Computed values

r²SCAN+rVV10 on rev-vdW-DF2 geometries run on bare Cu(111) substrate, ordered monolayer of the phosphonic acid C6H6F9O3P (R-PO(OH)2 → RPO3H* + ½ H2, R = 1H,1H,2H,2H-perfluorohexyl), surface density 3.04 molecules per nm², 1 in each cell (remark: this kind of calculation missed its lab check; such changes were mostly too negative) finished: coating-induced work function change = 0.34 eV
transition-state theory on rev-vdW-DF2//r²SCAN+rVV10 run on clean tungsten (110) surface, reaction [C4H7O]* + MoOCl4 → Cl* + [C4H7O]MoOCl3* at a full inhibitor layer of butanal (bound by butanal → C4H7O* + ½ H2; 4.0 per nm²), A = 1.48 nm², P = 10 Pa (remark: not checked against measurements; from a constrained structure, not a true saddle; the adsorbed precursor is ionized, so this holds only at about one per cell; the top may be a constrained point on the way into the layer; with estimated vibrations) finished: Arrhenius activation energy of the reaction from the adsorbed state at 400 °C = 0.34 eV, log10[k(400 °C)/s⁻¹] for the adsorbed precursor state reacting = 9.6, log₁₀ of the forward reaction rate per surface site (s⁻¹) at 400 °C, back reaction ignored = 3.7